Compound, Symmetry, System, Functional, CBM effective mass [m₀]
trigonal ZrSn₄S₈Se₂, P3m1, under biaxial strain of +1.5% in the (0001) plane, PBE+D3(BJ), 0.60